Calculated properties

Task: estimate the SCAN result for titanium monoxide (P-6m2) (remark: doubtful).
Answer: DOS near E$_{F}$ (about ±0.2 eV) 0.024 states/eV per atom

Q: What does MS2 give for W$_{4}$N$_{3}$ (I4/mmm)?
A: The DOS near E$_{F}$ (about ±0.2 eV) is 0.664 states/eV per atom.

Task: estimate the LDA result for rock-salt NbC (Fm-3m) (on the lattice of NbN).
Answer: DOS near E$_{F}$ (about ±0.2 eV) 0.354 states/eV per atom

Q: What does r²SCAN give for Ag3Cu3Al2 (R-3m)?
A: The DOS near E$_{F}$ (about ±0.2 eV) is 0.263 states/eV per atom.